DFT results

Task: estimate the PET-OMat-S (machine-learned potential) result for chlorine on the sulfur site (Cl_S) (next to 1 Mo and 2 W) in Mo2S8TaW (Pmm2) (1 in 16) (remark: doubtful: it includes the strain energy of another functional's geometry).
Answer: substitutional energy 0.65 eV

Task: estimate the PET-MAD-S 1.6 (machine-learned potential) result for silicon on the aluminum site (Si_Al) in zinc-blende AlP (1 in 16).
Answer: substitutional energy 1.10 eV